formula & case & method & remark & mean polar displacement of Zr along a [Å] & mean polar displacement of Zr along b [Å] & mean polar displacement of Zr along c [Å] \\
\hline
Bi-substituted BaZrO$_3$ perovskite (2 Bi replacing Ba, 1 Ba vacancy, 8-f.u. cell) & lowest arrangement found, stress-free, space group P4mm, pseudocubic axes a ≤ b ≤ c & PBEsol & not checked against measurements; includes local shifts around the defects & 0.000 & 0.000 & 0.121 \\